Relaxed structures from a DFT study of these cases:
- tetrakis(dimethylamido)hafnium adsorbed on a full inhibitor layer of 3-hexyne (bound by hexyne + H* → C6H11*; 2.7 per nm²) on amorphous WO3 with 4.1 OH per nm² (a model of tungsten's native oxide)
- the reaction O-[C6H11]* + Hf(NMe2)4 → O-Hf(NMe2)3* + [C6H11]NMe2 (Hf(NMe2)4 = tetrakis(dimethylamido)hafnium) at a full inhibitor layer of 3-hexyne (bound by hexyne + H* → C6H11*; 2.7 per nm²) on amorphous WO3 with 4.1 OH per nm² (a model of tungsten's native oxide)
- the reaction O-H* + Hf(NMe2)4 → O-Hf(NMe2)3* + HNMe2 (Hf(NMe2)4 = tetrakis(dimethylamido)hafnium) at a full inhibitor layer of 3-hexyne (bound by hexyne + H* → C6H11*; 2.7 per nm²) on amorphous WO3 with 4.1 OH per nm² (a model of tungsten's native oxide)
- tetrakis(dimethylamido)hafnium adsorbed on a full inhibitor layer of 3-hexyne (bound by hexyne + H* → C6H11*; 2.7 per nm²), less one molecule per cell, on amorphous WO3 with 4.1 OH per nm² (a model of tungsten's native oxide)
- the reaction O-H* + Hf(NMe2)4 → O-Hf(NMe2)3* + HNMe2 (Hf(NMe2)4 = tetrakis(dimethylamido)hafnium) at a full inhibitor layer of 3-hexyne (bound by hexyne + H* → C6H11*; 2.7 per nm²), less one molecule per cell, on amorphous WO3 with 4.1 OH per nm² (a model of tungsten's native oxide)
- the reaction O-[C6H11]* + Hf(NMe2)4 → O-Hf(NMe2)3* + [C6H11]NMe2 (Hf(NMe2)4 = tetrakis(dimethylamido)hafnium) at a full inhibitor layer of 3-hexyne (bound by hexyne + H* → C6H11*; 2.7 per nm²), less one molecule per cell, on amorphous WO3 with 4.1 OH per nm² (a model of tungsten's native oxide)

They can include metastable forms and reference structures, such as a clean host or a free molecule. Learned potentials proposed many of the starting structures, and made any amorphous part.

A slab (C32H70HfN4O75W24), relaxed in r2SCAN+rVV10 with the first 41 atoms held:
206
Lattice="13 0 0 -6.5 11.2583 0 0 0 32.5" pbc="T T F"
O 9.265 6.312 6
O 4.03 7.802 6.834
O 5.083 1.396 6.901
O 6.802 7.093 6.996
W 8.525 6.497 7.505
O 9.619 2.319 7.848
W 5.19 7.299 7.954
O -4.59 11.031 8.09
O 8.461 4.839 8.161
O -3.351 7.589 8.39
W 5.209 1.922 8.495
O -0.436 8.037 8.541
O 4.078 3.421 8.591
O 6.772 2.964 8.651
O 0 2.267 8.779
O 4.562 5.848 8.786
O 1.914 5.646 9.039
W 8.707 3.062 9.056
O 5.324 8.605 9.173
O 6.236 0.538 9.312
O -2.498 9.727 9.434
O 3.776 1.086 9.534
O 7.17 6.813 9.628
W -1.751 8.041 9.59
W 3.143 4.679 9.686
W -3.952 10.958 9.659
O -5.116 9.355 10.006
O -2.032 6.262 10.066
O 8.383 1.628 10.191
O 9.856 3.882 10.182
O 2.038 3.284 10.321
W 0.402 2.379 10.408
O 1.269 0.734 10.642
W 6.707 8.163 10.662
O -0.513 4.042 10.75
W 7.045 0.512 11.014
O 11.819 1.503 11.228
O 2.555 7.682 11.188
O 1.342 10.29 11.179
O 3.686 5.254 11.291
O -0.996 8.367 11.286
O 5.69 9.83 11.322
W -1.936 4.947 11.437
O 5.267 7.298 11.639
O 5.364 0.191 11.727
O -3.502 10.384 11.775
O 9.237 5.752 11.964
O 7.754 7.905 12.19
W 5.14 11.239 12.224
O -1.016 6.107 12.442
W 3.568 7.03 12.38
O 7.275 1.632 12.524
O 3.224 1.668 12.642
O 3.486 11.003 12.72
O 0.642 2.806 12.839
O 10.584 3.744 12.773
W 3.891 0.133 12.934
W -0.71 8.164 13.186
W 8.746 6.783 13.336
O -2.721 7.699 13.43
O 1.001 8.685 13.364
O 2.317 6.054 13.509
O 3.601 8.467 13.565
O -1.362 9.709 13.661
O 6.143 11.25 13.672
O 7.213 5.91 13.98
O 4.609 5.881 14.071
O 5.315 0.94 14.21
O 6.197 3.483 14.289
W 6.869 1.798 14.371
W 2.437 9.763 14.444
O 1.439 11.256 14.434
O 8.679 2.774 14.499
W 0.748 3.267 14.511
O 9.646 5.429 14.532
O -3.662 10.861 14.535
O 2.645 3.514 14.601
W 10.193 3.684 14.677
O -0.86 4.119 14.726
O 10.994 1.817 14.75
O -0.566 7.183 14.839
O 8.183 8.151 14.882
W 3.152 5.273 15.079
H -1.345 6.645 15.054
O 4.015 10.484 15.326
W 6.225 5.149 15.394
O 0.484 1.817 15.511
H 0.555 5.76 15.515
O 1.175 5.005 15.601
W -4.607 9.756 15.615
W 11.819 0.496 15.673
O 1.886 8.991 15.844
O 4.535 4.436 16.052
O 6.794 10.49 16.085
O 6.956 1.692 16.219
O 5.947 6.743 16.344
H 4.273 1.707 16.436
O 7.423 4.539 16.441
O 3.006 6.528 16.45
O 10.305 3.818 16.548
H -3.042 6.311 16.646
H -0.931 10.826 16.733
H 4.602 8.697 17.061
O -3.716 9.516 17.054
O 11.476 0.914 17.286
C 4.301 1.195 17.399
C -2.074 4.657 17.436
C -2.337 5.97 17.396
C 5.547 0.317 17.534
H 3.4 0.593 17.5
C 6.779 1.156 17.45
C 6.206 7.446 17.478
H 8.15 6.627 17.611
H 1.176 7.909 17.557
C 2.721 6.541 17.801
C 5.409 8.488 17.758
H -0.532 3.269 17.866
H -1.892 7.982 17.87
H 2.615 3.768 18.036
H 8.408 2.228 18.12
H 4.503 5.431 18.141
H 4.294 1.957 18.181
C -1.739 6.994 18.312
C 7.375 6.986 18.291
C 1.739 7.318 18.267
H 1.252 0.343 18.417
C 7.627 1.533 18.417
C -1.194 3.95 18.413
H -0.661 6.836 18.354
H -0.972 11.034 18.481
C 3.56 5.631 18.643
H 6.107 10.304 18.562
H 3.586 10.255 18.734
H 6.683 4.985 18.803
H 7.791 7.856 18.804
H -0.562 4.691 18.909
C 5.576 9.414 18.912
H 10.421 2.375 18.953
C 2.849 4.315 18.953
H 1.928 1.806 19.134
C 1.233 0.975 19.317
C 7.053 5.882 19.3
H 0.225 1.379 19.411
C 11.004 3.152 19.444
H -0.097 9.006 19.417
H 1.912 4.486 19.487
C 4.25 9.867 19.512
H -3.646 10.084 19.52
H 3.481 3.67 19.568
H 3.802 6.149 19.574
C -2.299 6.993 19.738
H -3.369 7.198 19.74
C 1.391 7.462 19.718
H 6.205 8.973 19.687
H 1.515 9.622 19.749
H 7.956 5.601 19.846
C 7.547 1.167 19.859
H 6.791 0.397 20.026
H 10.325 3.806 19.996
H 6.306 6.215 20.023
H 0.667 6.693 20.021
C 0.804 8.839 20.011
H 3.741 9.042 20.014
H 3.692 0.247 20.173
H 8.506 0.738 20.175
H -1.331 2.662 20.159
H -2.143 6.029 20.225
H 4.413 10.666 20.239
H 2.271 7.289 20.345
H -1.813 7.761 20.345
C -3.635 10.798 20.355
N 1.59 0.223 20.497
H 6.268 2.807 20.492
H 7.99 3.166 20.595
C 7.243 2.383 20.741
H 0.544 8.949 21.066
H -3.387 10.242 21.269
H 7.598 8.345 21.372
H 7.24 2.107 21.798
H 10.263 1.703 21.92
H 6.022 7.772 21.949
H 3.037 2.143 22.161
H -1.051 3.553 22.229
C 6.967 8.247 22.259
Hf 0.825 0.159 22.368
H 10.715 0.076 22.453
N -0.726 1.482 22.55
C 10.871 1.141 22.646
H 0.567 3.123 22.807
C -0.495 2.873 22.891
H 7.466 7.549 22.949
N 6.744 9.535 22.87
H 4.313 1.414 23.147
C 3.277 1.79 23.17
N 2.344 0.766 23.591
H 10.465 1.363 23.646
H 3.264 2.662 23.842
H -0.807 3.098 23.923
H 4.97 9.002 23.908
C 5.966 9.434 24.089
H 5.809 10.426 24.534
H 6.464 8.811 24.846
C 2.676 0.247 24.898
H -2.815 11.066 24.919
H -4.528 10.724 25.195
H 2.65 1.032 25.67

A slab (C32H70HfN4O75W24), relaxed in r2SCAN+rVV10 with the first 41 atoms held:
206
Lattice="13 0 0 -6.5 11.2583 0 0 0 32.5" pbc="T T F"
O 9.265 6.312 6
O 4.03 7.802 6.834
O 5.083 1.396 6.901
O 6.802 7.093 6.996
W 8.525 6.497 7.505
O 9.619 2.319 7.848
W 5.19 7.299 7.954
O -4.59 11.031 8.09
O 8.461 4.839 8.161
O -3.351 7.589 8.39
W 5.209 1.922 8.495
O -0.436 8.037 8.541
O 4.078 3.421 8.591
O 6.772 2.964 8.651
O 0 2.267 8.779
O 4.562 5.848 8.786
O 1.914 5.646 9.039
W 8.707 3.062 9.056
O 5.324 8.605 9.173
O 6.236 0.538 9.312
O -2.498 9.727 9.434
O 3.776 1.086 9.534
O 7.17 6.813 9.628
W -1.751 8.041 9.59
W 3.143 4.679 9.686
W -3.952 10.958 9.659
O -5.116 9.355 10.006
O -2.032 6.262 10.066
O 8.383 1.628 10.191
O 9.856 3.882 10.182
O 2.038 3.284 10.321
W 0.402 2.379 10.408
O 1.269 0.734 10.642
W 6.707 8.163 10.662
O -0.513 4.042 10.75
W 7.045 0.512 11.014
O 11.819 1.503 11.228
O 2.555 7.682 11.188
O 1.342 10.29 11.179
O 3.686 5.254 11.291
O -0.996 8.367 11.286
O 5.686 9.832 11.323
W -1.934 4.949 11.432
O 5.268 7.301 11.64
O 5.368 0.197 11.731
O -3.498 10.383 11.774
O 9.238 5.765 11.959
O 7.758 7.912 12.188
W 5.136 11.24 12.228
O -1.018 6.103 12.445
W 3.57 7.033 12.38
O 7.297 1.607 12.544
O 3.228 1.678 12.607
O 3.485 11.001 12.731
O 0.646 2.767 12.802
O 10.563 3.74 12.759
W 3.884 0.146 12.929
W -0.711 8.169 13.189
W 8.752 6.791 13.335
O -2.715 7.703 13.443
O 1.001 8.688 13.371
O 2.317 6.049 13.494
O 3.597 8.463 13.576
O -1.366 9.714 13.66
O 6.137 11.234 13.681
O 4.61 5.869 14.044
O 7.208 5.93 13.971
O 5.293 0.951 14.215
O 6.225 3.483 14.271
W 6.858 1.79 14.375
O 8.689 2.762 14.528
W 0.75 3.245 14.471
O 9.639 5.425 14.517
W 2.433 9.752 14.468
O -3.691 10.896 14.52
O 1.423 11.237 14.47
O 2.65 3.484 14.558
O 11 1.815 14.741
W 10.196 3.681 14.662
O -0.849 4.105 14.669
O -0.553 7.188 14.841
O 8.175 8.176 14.874
W 3.162 5.235 15.043
H -1.342 6.685 15.102
O 4.004 10.49 15.347
W 6.236 5.149 15.378
O 0.487 1.805 15.488
H 0.565 5.742 15.45
O 1.179 4.982 15.55
W -4.623 9.783 15.605
W 11.812 0.5 15.684
O 1.901 8.957 15.866
O 4.554 4.386 15.994
O 6.774 10.485 16.118
O 6.964 1.682 16.22
O 5.907 6.715 16.343
O 7.446 4.552 16.419
O 3.02 6.453 16.448
O 10.365 3.868 16.528
H -3.21 6.303 16.736
H -0.366 10.602 16.849
H 4.333 8.495 16.919
O -3.712 9.543 17.03
O 11.464 0.959 17.286
H 4.504 1.23 17.262
C -1.95 4.765 17.315
C -2.344 6.045 17.337
C 7.236 1.064 17.397
H -0.346 3.391 17.512
C 6.03 7.463 17.471
H -1.776 8.069 17.581
C 6.238 0.002 17.72
H 8.814 2.364 17.728
H 8.071 6.993 17.675
H 1.272 7.813 17.689
C 5.102 8.41 17.677
H 2.637 3.606 17.778
C 2.766 6.373 17.803
H 4.561 5.26 18.039
C 4.883 0.613 18.081
C 8.253 1.527 18.135
C -0.852 4.147 18.121
C -1.702 7.132 18.14
H 1.883 0.656 18.191
H -0.64 6.919 18.251
C 1.816 7.141 18.343
C 7.212 7.15 18.332
H -2.351 11.092 18.282
H -0.113 4.915 18.359
H 0.112 10.649 18.542
C 3.613 5.393 18.552
C 2.929 4.043 18.737
H 6.883 5.021 18.676
H 4.196 10.035 18.66
C 5.04 9.363 18.829
H 5.93 10.003 18.816
H 7.436 8.04 18.926
H 0.312 0.637 19.007
H 4.97 1.244 18.97
C 1.348 0.994 19.091
H 1.324 2.081 19.076
H 10.934 2.683 19.152
H 3.591 3.331 19.232
C 7.065 5.929 19.248
H 2.03 4.147 19.35
C -1.374 3.487 19.399
H -3.385 7.573 19.445
H 9.695 0.868 19.542
C 8.616 1.061 19.502
H 3.851 5.822 19.526
C -2.325 7.334 19.525
H -3.885 9.909 19.514
H 8.119 0.118 19.74
H 7.989 5.781 19.811
C 1.464 7.132 19.798
H 0.329 8.974 19.81
H -0.553 3.056 19.976
H -1.892 4.212 20.03
H 6.249 6.062 19.96
H 0.576 6.506 19.965
H -2.228 6.433 20.134
H -1.838 8.156 20.055
H 4.065 8.034 20.244
C 4.905 8.729 20.215
H 2.035 9.185 20.204
N 1.986 0.524 20.295
H 8.722 3.071 20.329
C 1.174 8.528 20.338
H 2.255 6.661 20.387
H -5.448 9.875 20.365
C -4.447 10.332 20.357
H 5.802 8.178 20.502
C 8.254 2.112 20.559
H 7.173 2.27 20.587
H -1.588 10.563 20.756
H 4.734 9.499 20.971
H -3.947 9.997 21.281
H 6.398 0.012 21.402
H 3.654 4.938 21.435
H 0.927 8.498 21.4
H 8.583 1.8 21.553
H 1.185 4.721 21.747
C -1.093 10.878 21.677
H 4.691 3.582 21.901
Hf 2.692 1.214 22.05
H 6.365 11.236 22.119
N 2.638 3.249 22.203
C 3.784 4.13 22.171
H -0.922 9.982 22.295
N 4.617 0.61 22.37
C 1.421 3.969 22.516
H 0.572 3.284 22.583
H 3.956 4.615 23.146
C -6.413 11.197 23.189
H 6.26 1.564 23.303
N 1.393 0.498 23.458
H 1.495 4.502 23.477
H 6.512 10.146 23.512
C 5.293 1.103 23.554
H 12.293 0.492 23.715
H 4.693 1.871 24.056
H 5.489 0.304 24.286
C 1.702 0.469 24.871
H 2.691 0.894 25.065
H -4.797 10.702 25.272
H 0.974 1.048 25.459

A slab (C24H46O75W24), relaxed in r2SCAN+rVV10 with the first 41 atoms held:
169
Lattice="13 0 0 -6.5 11.2583 0 0 0 30" pbc="T T F"
O 9.265 6.312 6
O 4.03 7.802 6.834
O 5.083 1.396 6.901
O 6.802 7.093 6.995
W 8.525 6.497 7.505
O 9.619 2.319 7.848
W 5.19 7.299 7.954
O -4.59 11.031 8.09
O 8.461 4.839 8.161
O -3.351 7.589 8.39
W 5.209 1.922 8.495
O -0.436 8.037 8.541
O 4.078 3.421 8.591
O 6.772 2.964 8.651
O 0 2.267 8.779
O 4.562 5.848 8.786
O 1.914 5.646 9.039
W 8.707 3.062 9.056
O 5.324 8.605 9.173
O 6.236 0.538 9.312
O -2.498 9.727 9.434
O 3.776 1.086 9.534
O 7.17 6.813 9.628
W -1.751 8.041 9.59
W 3.143 4.679 9.686
W -3.952 10.958 9.659
O -5.116 9.355 10.006
O -2.032 6.262 10.066
O 8.383 1.628 10.191
O 9.856 3.882 10.182
O 2.038 3.284 10.321
W 0.402 2.379 10.408
O 1.269 0.734 10.642
W 6.707 8.163 10.662
O -0.513 4.042 10.75
W 7.045 0.512 11.014
O 11.819 1.503 11.228
O 2.555 7.682 11.188
O 1.342 10.29 11.179
O 3.686 5.254 11.291
O -0.996 8.367 11.286
O 5.675 9.824 11.32
W -1.936 4.947 11.438
O 5.276 7.284 11.63
O 5.361 0.209 11.723
O -3.495 10.389 11.773
O 9.242 5.764 11.962
O 7.757 7.92 12.193
W 5.125 11.238 12.216
O -1.012 6.101 12.445
W 3.577 7.029 12.371
O 7.301 1.586 12.56
O 3.209 1.676 12.639
O 3.471 11.012 12.724
O 0.632 2.812 12.828
O 10.571 3.745 12.77
W 3.888 0.148 12.936
W -0.705 8.166 13.18
W 8.754 6.795 13.335
O 1.014 8.683 13.346
O -2.708 7.703 13.43
O 2.325 6.075 13.518
O 3.637 8.48 13.532
O -1.35 9.713 13.649
O 6.134 11.255 13.658
O 7.197 5.931 13.946
O 4.608 5.895 14.07
O 5.298 0.944 14.208
O 6.226 3.476 14.274
W 6.864 1.791 14.395
W 2.445 9.74 14.421
O 8.68 2.75 14.526
W 0.736 3.274 14.499
O 9.628 5.428 14.525
O -3.659 10.861 14.534
O 1.431 11.224 14.502
O 2.642 3.511 14.598
W 10.182 3.682 14.677
O -0.873 4.118 14.72
O 10.992 1.819 14.752
O -0.553 7.188 14.838
O 8.22 8.142 14.91
W 3.155 5.259 15.072
H -1.338 6.669 15.069
O 4.012 10.48 15.321
W 6.229 5.171 15.368
H 0.555 5.787 15.444
O 0.478 1.821 15.496
O 1.164 5.023 15.555
W -4.599 9.763 15.626
W 11.815 0.491 15.665
O 1.961 8.886 15.803
O 4.568 4.413 16.01
O 6.789 10.486 16.062
H -0.736 10.601 16.101
O 6.92 1.703 16.249
O 5.936 6.749 16.34
O 7.449 4.587 16.406
O 10.296 3.824 16.54
O 3.021 6.442 16.508
H -3.028 6.314 16.671
H 4.643 8.732 17.082
O -3.732 9.568 17.084
H -0.451 9.28 17.219
C -0.563 10.363 17.151
H 1.569 10.673 17.183
O 11.478 0.892 17.284
C -2.349 5.954 17.436
C 7.145 1.285 17.52
H 2.557 3.535 17.492
C -2.097 4.638 17.455
C 6.218 7.437 17.48
H 8.089 6.455 17.646
H -1.454 10.653 17.712
C 0.682 11.063 17.689
H 1.426 7.968 17.759
C 5.448 8.496 17.773
H -0.59 3.218 17.867
C 2.716 6.341 17.851
H -2.065 7.954 18.039
H 7.249 3.247 18.158
H 4.412 5.114 18.174
C 7.362 6.932 18.303
C -1.246 3.894 18.427
H -0.699 6.913 18.375
C -1.792 6.961 18.399
C 1.865 7.214 18.402
C 7.289 2.213 18.476
C 2.674 3.89 18.517
C 3.409 5.231 18.58
H 6.098 10.323 18.616
H 0.807 10.845 18.748
H 7.866 7.787 18.758
H 10.25 2.404 18.878
H 6.419 5.081 18.939
H 3.609 10.181 18.883
H 1.681 3.966 18.961
H -0.609 4.609 18.952
C 5.625 9.391 18.951
H 3.238 3.125 19.054
C 10.919 3.077 19.415
C 6.933 5.934 19.381
H 3.521 5.532 19.624
C 4.294 9.739 19.611
H 0.02 8.802 19.71
H 6.301 8.945 19.683
C -2.274 6.816 19.845
C 7.438 1.936 19.937
H 7.802 5.549 19.92
H -3.362 6.864 19.897
C 1.478 7.202 19.854
H 10.316 3.734 20.045
H 0.751 6.4 20.041
H 3.822 8.843 20.017
H 7.953 0.988 20.112
H 11.562 2.471 20.055
H 6.256 6.399 20.101
H 5.447 1.13 20.262
H -1.963 5.868 20.284
C 0.88 8.524 20.322
H 1.612 9.329 20.252
H 8.068 2.713 20.379
H 4.432 10.457 20.421
H 5.559 2.873 20.505
H 2.342 6.953 20.479
H -1.875 7.621 20.465
C 6.083 1.926 20.655
H 0.548 8.457 21.36
H 6.206 1.772 21.729

A slab (C24H46O75W24), relaxed in r2SCAN+rVV10 with the first 41 atoms held:
169
Lattice="13 0 0 -6.5 11.2583 0 0 0 30" pbc="T T F"
O 9.265 6.312 6
O 4.03 7.802 6.834
O 5.083 1.396 6.901
O 6.802 7.093 6.995
W 8.525 6.497 7.505
O 9.619 2.319 7.848
W 5.19 7.299 7.954
O -4.59 11.031 8.09
O 8.461 4.839 8.161
O -3.351 7.589 8.39
W 5.209 1.922 8.495
O -0.436 8.037 8.541
O 4.078 3.421 8.591
O 6.772 2.964 8.651
O 0 2.267 8.779
O 4.562 5.848 8.786
O 1.914 5.646 9.039
W 8.707 3.062 9.056
O 5.324 8.605 9.173
O 6.236 0.538 9.312
O -2.498 9.727 9.434
O 3.776 1.086 9.534
O 7.17 6.813 9.628
W -1.751 8.041 9.59
W 3.143 4.679 9.686
W -3.952 10.958 9.659
O -5.116 9.355 10.006
O -2.032 6.262 10.066
O 8.383 1.628 10.191
O 9.856 3.882 10.182
O 2.038 3.284 10.321
W 0.402 2.379 10.408
O 1.269 0.734 10.642
W 6.707 8.163 10.662
O -0.513 4.042 10.75
W 7.045 0.512 11.014
O 11.819 1.503 11.228
O 2.555 7.682 11.188
O 1.342 10.29 11.179
O 3.686 5.254 11.291
O -0.996 8.367 11.286
O 5.696 9.823 11.364
W -1.949 4.948 11.482
O 5.263 7.308 11.625
O 5.363 0.245 11.745
O -3.481 10.462 11.773
O 9.229 5.666 12.01
O 7.749 7.857 12.181
W 5.083 11.239 12.224
O -1.015 6.126 12.435
W 3.586 7.058 12.385
O 7.303 1.628 12.534
O 3.15 1.747 12.676
O 3.418 11.025 12.69
O 10.754 3.792 12.922
W 3.869 0.228 12.956
W -0.766 8.199 13.177
O -2.752 7.722 13.275
O 0.976 8.777 13.277
W 8.756 6.756 13.369
O 2.16 6.179 13.495
O 3.605 8.484 13.552
O 12.535 0.085 13.689
O -1.409 9.731 13.701
O 4.443 5.746 13.87
O 7.128 6.022 14.011
O 5.297 1.033 14.18
O 6.235 3.563 14.238
W 6.875 1.889 14.362
W 2.302 9.737 14.379
O 7.875 0.013 14.504
O 8.717 2.791 14.504
O -3.746 10.925 14.492
O 9.632 5.455 14.563
O 1.815 3.797 14.7
W 10.224 3.699 14.82
H -0.683 6.248 14.8
O -0.618 7.22 14.773
W 2.877 5.202 14.913
O -4.648 8.131 14.935
O 11.016 1.878 15.039
O -0.796 4.214 15.207
W 6.007 5.275 15.311
O 3.896 10.464 15.261
W -4.657 9.791 15.578
W 11.717 0.348 15.78
O 0.452 1.462 15.776
O 4.325 4.404 15.815
O 1.852 8.898 15.784
H -0.766 10.241 15.94
O 6.614 10.206 15.971
O 6.782 1.777 16.221
W 0.404 3.192 16.221
O 5.52 6.866 16.192
O 2.307 6.176 16.361
O 7.077 4.709 16.512
O 9.965 3.877 16.642
H -2.527 6.268 16.613
H 3.702 8.306 16.873
C -0.619 10.033 17
O 2.062 3.455 17.128
H -0.185 9.041 17.084
O -3.833 9.752 17.07
H 1.304 11.009 17.232
C 6.262 1.198 17.33
C 5.581 7.628 17.331
O 11.352 0.584 17.423
H 7.66 7.331 17.386
H 0.358 7.149 17.454
H -1.601 10.039 17.472
C -2.674 5.926 17.634
C 4.501 8.38 17.601
C 0.289 11.09 17.628
H 5.001 2.822 17.656
O -0.438 3.192 17.704
C 10.072 4.616 17.778
H 3.82 4.916 17.817
C 2.156 6.191 17.756
C 5.306 1.842 18.011
H 1.957 3.41 18.085
C 6.847 7.453 18.112
C 1.043 6.771 18.208
H -3.276 7.817 18.264
H 7.915 3.009 18.386
C 3.278 5.544 18.52
H -1.626 7.488 18.545
H 3.351 9.862 18.55
H 6.81 6.482 18.625
C -2.614 7.027 18.634
H 7.143 9.546 18.615
H 0.351 10.951 18.709
H 10.392 2.845 18.834
H 3.987 6.311 18.826
C 4.22 9.246 18.796
C 9.849 3.779 18.997
H 5.032 9.95 18.966
C 7.193 8.569 19.093
H 4.639 0.19 19.199
C 4.646 1.282 19.232
H 3.593 1.583 19.233
C 8.375 3.475 19.255
H 7.811 4.386 19.468
H -4.791 8.439 19.456
H -0.487 8.8 19.464
C 0.661 6.946 19.644
H 1.84 4.354 19.699
C 2.878 4.701 19.742
H 3.531 3.832 19.825
H -0.219 6.327 19.849
H 1.213 9.04 19.835
H 10.303 4.261 19.858
H 3.035 7.887 20.016
C 0.354 8.396 20.028
H 6.539 8.579 19.962
H 8.272 2.8 20.106
C -2.925 6.761 20.099
C 3.928 8.499 20.102
H 9.093 6.3 20.226
H 1.445 6.575 20.3
H 4.75 7.84 20.391
C 5.313 1.74 20.534
H 6.323 1.335 20.606
H 5.401 2.828 20.576
H -2.19 6.112 20.575
H -2.926 7.704 20.65
H 2.972 5.258 20.675
H 3.769 9.212 20.914
H 0.11 8.462 21.09
H 4.746 1.407 21.406

A slab (C32H70HfN4O75W24), relaxed in r2SCAN+rVV10 with the first 41 atoms held:
206
Lattice="13 0 0 -6.5 11.2583 0 0 0 32.5" pbc="T T F"
O 9.265 6.312 6
O 4.03 7.802 6.834
O 5.083 1.396 6.901
O 6.802 7.093 6.996
W 8.525 6.497 7.505
O 9.619 2.319 7.848
W 5.19 7.299 7.954
O -4.59 11.031 8.09
O 8.461 4.839 8.161
O -3.351 7.589 8.39
W 5.209 1.922 8.495
O -0.436 8.037 8.541
O 4.078 3.421 8.591
O 6.772 2.964 8.651
O 0 2.267 8.779
O 4.562 5.848 8.786
O 1.914 5.646 9.039
W 8.707 3.062 9.056
O 5.324 8.605 9.173
O 6.236 0.538 9.312
O -2.498 9.727 9.434
O 3.776 1.086 9.534
O 7.17 6.813 9.628
W -1.751 8.041 9.59
W 3.143 4.679 9.686
W -3.952 10.958 9.659
O -5.116 9.355 10.006
O -2.032 6.262 10.066
O 8.383 1.628 10.191
O 9.856 3.882 10.182
O 2.038 3.284 10.321
W 0.402 2.379 10.408
O 1.269 0.734 10.642
W 6.707 8.163 10.662
O -0.513 4.042 10.75
W 7.045 0.512 11.014
O 11.819 1.503 11.228
O 2.555 7.682 11.188
O 1.342 10.29 11.179
O 3.686 5.254 11.291
O -0.996 8.367 11.286
W -1.946 4.931 11.521
O 5.761 9.842 11.468
O 5.267 7.324 11.628
O 5.367 0.25 11.733
O -3.48 10.471 11.768
O 9.228 5.607 12.038
W 11.571 0.014 12.245
O 7.768 7.86 12.178
O -0.992 6.122 12.427
W 3.573 7.055 12.393
O 7.342 1.607 12.548
O 3.165 1.771 12.639
O 3.404 11.025 12.681
W 3.875 0.253 12.936
O -2.191 3.825 13.039
O -2.739 7.681 13.211
W -0.77 8.196 13.171
O 0.976 8.802 13.307
O 2.104 6.168 13.39
W 8.739 6.753 13.352
O 3.606 8.484 13.577
O 12.456 0.312 13.731
O -1.429 9.72 13.684
O 4.372 5.657 13.76
O 7.105 6.036 13.996
O 5.314 1.032 14.147
O 6.288 3.558 14.174
W 6.894 1.879 14.367
W 2.312 9.736 14.386
O 7.894 0.029 14.537
O 1.704 3.71 14.49
O -3.702 10.938 14.479
O 8.789 2.746 14.617
O 9.604 5.475 14.61
W 2.737 5.074 14.78
O -0.638 7.239 14.78
H -0.658 6.269 14.865
O -4.503 8.067 14.94
W 10.209 3.782 14.963
W 5.862 5.255 15.195
O 3.917 10.54 15.288
O 11.107 1.955 15.456
O -0.89 4.297 15.489
W -4.606 9.75 15.506
O 6.625 10.057 15.636
O 4.206 4.306 15.687
W 11.835 0.296 15.795
O 1.882 8.932 15.814
O 0.585 1.398 15.878
H -1.307 10.472 15.934
O 5.298 6.89 15.984
O 6.663 1.843 16.226
O 2.147 6.103 16.186
W 0.179 3.076 16.466
O 6.836 4.764 16.512
H -2.514 6.435 16.643
O 9.799 4.044 16.779
H -0.589 9.093 16.76
H 1.086 10.866 16.756
C -0.929 10.12 16.894
H 7.574 7.076 16.962
O 1.635 3.677 17.138
C 5.534 7.631 17.101
O -3.943 9.794 17.077
H 3.57 8.342 17.16
H 0.216 7.127 17.32
C 6.332 1.188 17.356
C 0.209 11.008 17.375
O 11.865 0.227 17.529
H 9.908 1.805 17.63
H 3.985 5.363 17.612
C 2.048 6.2 17.566
C 4.54 8.348 17.646
H -1.757 10.134 17.6
C -2.725 6.147 17.67
C 6.895 7.504 17.699
H 9.358 0.127 17.752
C 9.899 4.868 17.86
H 7.264 8.503 17.941
O -0.71 2.737 17.976
C 0.96 6.806 18.042
C 9.432 1.085 18.291
H 5.428 2.857 18.252
C 3.255 5.732 18.327
H -3.375 8.032 18.286
H 2.443 0.136 18.392
C 5.708 1.814 18.368
H -1.685 7.804 18.375
H 0.494 10.742 18.388
H 8.411 1.43 18.464
H 1.545 1.613 18.572
H 7.644 3.534 18.561
C -2.626 7.302 18.617
H 3.7 6.614 18.775
H 4.133 10.033 18.842
H 6.266 5.781 18.858
C 4.692 9.102 18.927
H 2.953 3.695 19.011
C 6.925 6.643 18.956
H 5.737 9.393 19.043
C 1.917 0.745 19.131
H 7.93 6.268 19.105
H 10.272 3.305 19.19
C 9.633 4.189 19.167
H 1.406 9.17 19.234
H -0.342 9.014 19.315
C 3.111 4.69 19.425
N 10.147 0.935 19.544
C 8.205 3.729 19.472
C 0.747 7.141 19.479
H 4.685 0.357 19.576
Hf 12.216 1.228 19.629
H -4.687 9.408 19.566
C 5.47 1.117 19.678
H 1.082 3.342 19.692
H -0.779 4.636 19.735
C 0.594 8.635 19.723
N 0.845 0.007 19.785
H -0.152 6.648 19.842
H 6.635 7.209 19.84
H 6.372 0.555 19.947
H 2.659 1.121 19.851
H 4.036 4.67 20.006
H 9.981 4.839 19.962
H 2.354 10.598 19.984
H 8.242 2.812 20.06
H 7.659 4.469 20.052
H 2.305 4.93 20.118
H 1.574 6.766 20.082
C -2.729 7.18 20.134
H 3.153 8.261 20.237
C 4.229 8.425 20.228
C -5.152 10.036 20.338
N 0.44 3.089 20.441
H 4.717 7.466 20.403
C 9.297 0.216 20.467
H -3.713 6.856 20.472
H -1.99 6.503 20.564
H -2.549 8.166 20.569
H 4.168 2.547 20.673
C -0.392 4.274 20.685
H 8.453 0.831 20.823
C 5.125 2.049 20.832
H 0.617 8.868 20.791
H 7.052 9.461 20.814
H 5.886 2.823 20.951
H 4.464 9.081 21.07
H -4.374 10.222 21.098
H 0.19 5.063 21.168
H -1.218 4.006 21.341
H 3.354 11.127 21.332
H 1.725 1.832 21.56
C 1.235 2.798 21.648
N 11.844 1.085 21.699
H 10.226 2.438 21.655
H 5.06 1.493 21.77
H 1.983 3.579 21.815
H -6.108 11.046 22.293
C 10.835 1.879 22.369
H 0.561 2.761 22.499
C 12.527 0.301 22.702
H 10.147 1.263 22.971
H 11.29 2.596 23.077
H 5.359 10.801 23.149
H -0.122 0.922 23.546
